Computed values

| compound | system | method | remark | result |
|---|---|---|---|---|
| amorphous In-Ga-Zn-O (In:Ga:Zn = 2:1:3) | O atom (bonded to 1 In and 3 Zn; 2.72 Å from the defect) at interstitial H (charge -1; as a hydroxyl; nearest metals Zn at 2.3 Å, Zn at 2.4 Å, Ga at 2.7 Å, Zn at 2.9 Å and Ga at 3.0 Å) | LAK on r2SCAN geometries | such values missed their lab check; a learned potential made the glass; it may ionize in a larger cell; metals trap two of the electrons, and in HSE06 such forms are almost never as stable as charge +1 | quadrupole coupling C_Q of ¹⁷O 4.69 MHz |
| a-GaZnO (Ga:Zn = 1:1) | O atom (bonded to 2 Ga and 1 Zn; 3.01 Å from the defect) at an O vacancy holding two H (charge +2; as one H on metal and a hydroxyl; the missing O was bonded to 2 Ga and 1 Zn; nearest metals Zn at 1.7 Å, Ga at 1.8 Å, Ga at 3.0 Å, Ga at 3.1 Å and Ga at 3.6 Å) | HSE06 on r2SCAN geometries | such values missed their lab check; a learned potential made the glass; includes a lasting rearrangement of the glass | quadrupole coupling C_Q of ¹⁷O 5.16 MHz |
| a-InGaO (In:Ga = 1:1) | O atom (bonded to 2 In and 2 Ga; 3.83 Å from the defect) at an O vacancy (charge 0; the missing O was bonded to 2 In and 2 Ga; nearest metals In at 2.0 Å, Ga at 2.0 Å, Ga at 2.4 Å, In at 2.9 Å and In at 3.4 Å) | LAK on r2SCAN geometries | such values missed their lab check; a learned potential made the glass | quadrupole coupling C_Q of ¹⁷O -3.24 MHz |
| amorphous In-Zn oxide (In:Zn = 2:1) | O atom (neighbours In at 2.07 Å (which has 5 O), In at 2.10 Å (5 O), In at 2.13 Å (5 O); 2.63 Å from the defect) at an O vacancy (charge 0; the missing O was bonded to 3 In and 1 Zn; nearest metals In at 1.6 Å, In at 2.1 Å, In at 2.4 Å, Zn at 2.7 Å and In at 3.7 Å) | HSE06 on r2SCAN geometries | such values missed their lab check; a learned potential made the glass; it may ionize in a larger cell | quadrupole coupling C_Q of ¹⁷O 4.76 MHz; field-gradient asymmetry η 0.44 |
| amorphous In-Ga oxide (In:Ga = 1:2) | O atom (bonded to 1 In and 2 Ga at 1.80 to 2.39 Å), defect-free, quenched sample 6 | r2SCAN with semicore states | such values missed their lab check; a learned potential made the glass | quadrupole coupling C_Q of ¹⁷O 5.00 MHz |
| amorphous In-Ga-Zn-O (In:Ga:Zn = 1:3:2) | O atom (bonded to 2 Ga and 1 Zn; 3.81 Å from the defect) at interstitial H (charge -1; as a hydroxyl; nearest metals Zn at 2.6 Å, Zn at 2.7 Å, Ga at 2.7 Å, In at 2.8 Å and Ga at 2.9 Å) | LAK on r2SCAN geometries | such values missed their lab check; a learned potential made the glass; metals trap two of the electrons, and in HSE06 such forms are almost never as stable as charge +1; the sign means little, as η is near 1 | quadrupole coupling C_Q of ¹⁷O 4.98 MHz |
| amorphous In-Ga-Zn oxide (In:Ga:Zn = 3:1:2) | O atom (bonded to 1 In and 3 Zn; 2.98 Å from the defect) at an O vacancy with one H 3.6 Å away (charge -1; as H on metal; the missing O was bonded to 3 In and 1 Ga; the metals nearest to the vacant site are Zn at 1.5 Å, Ga at 1.6 Å, In at 2.5 Å, Zn at 2.8 Å and Zn at 3.5 Å) | LAK on r2SCAN geometries | such values missed their lab check; a learned potential made the glass; it may ionize in a larger cell; metals trap two of the electrons, and in HSE06 such forms are almost never as stable as charge +1 | quadrupole coupling C_Q of ¹⁷O 1.98 MHz |
| amorphous In-Ga-Zn-O (In:Ga:Zn = 3:2:1) | O atom (bonded to 3 In and 1 Zn; to 3 In and 2 Zn without the defect; 1.50 Å from the defect) at an O vacancy (charge +2; the missing O was bonded to 2 In, 1 Ga and 1 Zn; nearest metals Ga at 2.0 Å, In at 2.1 Å, Zn at 2.2 Å, In at 2.2 Å and In at 3.4 Å) | HSE06 on r2SCAN geometries | such values missed their lab check; a learned potential made the glass; the sign means little, as η is near 1 | quadrupole coupling C_Q of ¹⁷O -2.91 MHz |
| amorphous In-Ga oxide (In:Ga = 1:5) | O atom (bonded to 1 In and 2 Ga; 2.38 Å from the defect) at an O vacancy with one H 2.9 Å away (charge -1; as H on metal; the missing O was bonded to 4 Ga; the metals nearest to the vacant site are Ga at 1.4 Å, Ga at 1.5 Å, Ga at 2.4 Å, Ga at 3.5 Å and Ga at 3.8 Å) | DFT-r2SCAN | such values missed their lab check; a learned potential made the glass; metals trap two of the electrons, and in HSE06 such forms are almost never as stable as charge +1 | quadrupole coupling C_Q of ¹⁷O 4.89 MHz; field-gradient asymmetry η 0.72 |
| a-GaZnO (Ga:Zn = 5:1) | O atom (bonded to 3 Ga at 1.89 to 1.97 Å), non-defective cell, melt-quench realization 5 | LAK on r2SCAN geometries | such values missed their lab check; a learned potential made the glass | quadrupole coupling C_Q of ¹⁷O 5.21 MHz |
| a-GaZnO (Ga:Zn = 2:1) | O atom (bonded to 3 Ga; 3.07 Å from the defect) at interstitial H (charge -1; as a hydroxyl; nearest metals Ga at 2.4 Å, Zn at 2.7 Å, Ga at 2.7 Å, Ga at 3.0 Å and Zn at 3.1 Å) | LAK on r2SCAN geometries | such values missed their lab check; a learned potential made the glass; metals trap two of the electrons | quadrupole coupling C_Q of ¹⁷O 3.77 MHz |
| a-InZnO (In:Zn = 5:1) | O atom (bonded to 2 In and 2 Zn; 2.71 Å from the defect) at interstitial H (charge +1; as a hydroxyl; nearest metals In at 2.4 Å, In at 2.6 Å, Zn at 2.8 Å, In at 2.8 Å and In at 2.8 Å) | DFT-r2SCAN | such values missed their lab check; a learned potential made the glass; the sign means little, as η is near 1 | quadrupole coupling C_Q of ¹⁷O 3.51 MHz; field-gradient asymmetry η 0.99 |